First-principles data

compound, symmetry, system, theory, remark, result
Rb2NaMnH6, P-3m1, "(11-20) facet, 11.9 Å film", HISS, -, calculated E_gap 2.6 eV
WSTe, P63mc, "freestanding sheet, 2 layers", PBEsol, doubtful, VBM depth below vacuum 3.2 eV
D019 WIr3, P63/mmc, "(10-10) facet, 19.0 Å film", r2SCAN, -, electron work function 5.1 eV
ZrNiCuAl, F-43m, "(110) surface, 8.6 Å film", r²SCAN+rVV10, -, γ_surf 2.1 J m-2